First-principles data

NiCu3RuCoW2 [C2/m, #12] / DFT (r2SCAN) / magnetization M 0.35 μ_B/atom
NiFe8 [I4/mmm, #139], (100) face, film 8.4 angstroms in thickness / DFT (r2SCAN) / magnetization M 2.69 μ_B/atom
Ni8Sb [I4/mmm], (110) surface, 10.6 Å film / GAM / magnetization M 0.32 μ_B/atom
NiI3 [R-3, #148], two-dimensional structure, 2 layers thick / r2SCAN+rVV10 / magnetization M 0.25 μ_B/atom
ZnNi2Mn [I4/mmm, #139], (100) face, film 3.7 angstroms in thickness / DFT (r2SCAN) / magnetization M 1.23 μ_B/atom
Fe4ScAs2 [P42/mnm, #136], (100) face, film 3.5 angstroms in thickness / hybrid DFT (HSE06) / magnetization M 1.57 μ_B/atom
MoSrF6 [I4/m, #87], (110) face, film 13.0 angstroms in thickness / AM05 / magnetization M 0.25 μ_B/atom
AlFe2 [I41/amd, #141] / r2SCAN+rVV10 / magnetization M 1.66 μ_B/atom
Ni2Co3Rh [Pm, #6] / r2SCAN+rVV10 / magnetization M 1.34 μ_B/atom
NiPdCoFe [P4mm, #99], (110) face, film 5.4 angstroms in thickness / DFT-PBEsol / magnetization M 1.48 μ_B/atom
NbFeIrAl [F-43m], (110) surface, 6.4 Å film / DFT (r2SCAN) / magnetization M 0.43 μ_B/atom
Co5Pd [P4/mmm] / DFT-PBEsol / magnetization M 1.42 μ_B/atom
In4Ti5, (110) thin film, thickness ≈ 7 Å, Al substituted for the outermost In / DFT-PBEsol / magnetization M 0.17 μ_B/atom
IrRuMnGe [F-43m, #216], (110) face, film 6.3 angstroms in thickness / DFT-PBEsol / magnetization M 0.79 μ_B/atom
Pd2FeO6 [P-31m, #162], two-dimensional structure, 1L nanosheet / rVV10 / magnetization M 0.22 μ_B/atom
CuAcF6 [R-3m, #166], (11-20) face, film 10.7 angstroms in thickness / vdW-DF2 / magnetization M 0.25 μ_B/atom
TlGdSe2 [R-3m, #166], (11-20) face, film 4.1 angstroms in thickness / LDA+U+SOC / magnetization M 1.74 μ_B/atom
Al4Ni2PtCo [P4mm, #99], (110) face, film 6.1 angstroms in thickness / DFT (r2SCAN) / magnetization M 0.14 μ_B/atom
Ni2UAs2 [P4/nmm, #129], (100) face, film 4.1 angstroms in thickness / PBEsol+SOC (remark: doubtful) / magnetization M 0.20 μ_B/atom
In5Al7Fe9 [P1, #1] / DFT (r2SCAN) / magnetization M 0.98 μ_B/atom
Ga2Mn2Sc2C [C2/m, #12], (100) face, film 4.3 angstroms in thickness / hybrid DFT (HSE06) / magnetization M 1.12 μ_B/atom
Co2Ag3CuCa4O4S4 [C222, #21] / hybrid DFT (HSE06) (remark: doubtful) / magnetization M 0.33 μ_B/atom
Mn4AuC2As [P-6m2] / DFT-PBEsol / magnetization M 1.01 μ_B/atom
Fe2CoNi4 [I4/mmm] / DFT-PBEsol (remark: doubtful: a reported test of magnetic order or of stability may not show what is said of it) / magnetization M 1.26 μ_B/atom